Calculated properties

Co1 Fe1 Ni1, (010)-oriented film, thickness ≈ 9 Å, indices referred to the ordered cell
functional: r2SCAN meta-GGA
density of states within about 0.2 eV of the Fermi level: 0.890 states/eV per atom
spin polarisation near the Fermi level: -71.14 %
largest spin moment on one atom: 3.062 μB

C6 Nb1 Ta2 Ti3 (100) surface (C2/m, #12), 9.3 Å thick film
functional: DFT (PBE)
density of states within about 0.2 eV of the Fermi level: 0.438 states/eV per atom

CaPd2P2 (I4/mmm), (100) surface, 4.1 Å film
functional: DFT (PBEsol)
remark: doubtful
density of states within about 0.2 eV of the Fermi level: 0.205 states/eV per atom

CsCl-type ScRu (110) surface, 4.5 Å thick film
functional: r2SCAN meta-GGA
density of states within about 0.2 eV of the Fermi level: 1.506 states/eV per atom